[DFT (r2SCAN)] Co₅Ga (C2/m): magnetic moment per atom = 1.42 μB per atom
[DFT (r2SCAN)] Ba₅O₂Sb₂ (P4/mmm): shear elastic modulus = 17 GPa, E = 44 GPa
[DFT (r2SCAN)] Al₃LiNi₄ (P4/mmm): ρ = 5.82 g/cc, signed distance to the hull of all other phases (positive above) = 39 meV per atom, cohesion energy = 4.36 eV per atom, Fermi-level density of states = 0.40 per eV per atom
[r²SCAN+rVV10] Cd₈ReTe₁₂Zn₃ (P1): V/N = 32.2 Å^3/atom
[DFT (r2SCAN)] Hg₂Li₆O (Fm3̄m): shear elastic modulus = 13 GPa, E = 33 GPa
[DFT (r2SCAN)] rubidium niobate (RbNbO₃) (P1̄), (112̄) surface plane: surface energy σ = 0.48 J m⁻²
[DFT (r2SCAN)] Al₆Lu₁₇MnO₃₆ (P1): V/N = 12.2 Å^3/atom
[DFT (r2SCAN)] yttrium diselenide (YSe₂) (C2/m): V/N = 26.6 Å^3/atom
[DFT (r2SCAN)] N₂Ti₃Tl (P6₃/mmc): shear elastic modulus = 102 GPa, E = 256 GPa
[r²SCAN+rVV10] AcAlO₃ (Pm3̄m), (210) surface plane: surface energy σ = 1.92 J m⁻²
[DFT (r2SCAN)] Al₂CaNi₃ (Cmmm): ρ = 5.01 g/cc, signed distance to the hull of all other phases (positive above) = 79 meV per atom, cohesion energy = 4.28 eV per atom, Fermi-level density of states = 0.58 per eV per atom
[r²SCANh] Bi₇Lu₈O₃₂V (C2): calculated bandgap energy = 2.09 eV
[r²SCAN+rVV10, harmonic] Tl4Nb4O13 (Pmma): lowest Γ-point optical phonon frequency (r2SCAN, negative if imaginary) = -91 1/cm, highest optical phonon frequency at the Gamma point calculated with r2SCAN without LO/TO splitting = 862 1/cm, softest cell-doubling zone-boundary phonon in r2SCAN (imaginary frequencies given as negative) = -81 1/cm, r2SCAN imaginary soft-mode frequency (most negative value, 0 if none) = -91 1/cm, ω_max (r2SCAN) = 868 1/cm
[r²SCAN, for its lowest face] In₂Li₂Sc (I4/mmm): γs = 0.44 J m⁻², WF = 2.75 eV
[DFT (r2SCAN)] Ni19Ge12 (C2): ΔEf = -0.27 eV per atom
[DFT (r2SCAN)] MoN₂Nb (Pmmn), (101) surface plane: surface energy σ = 2.04 J m⁻²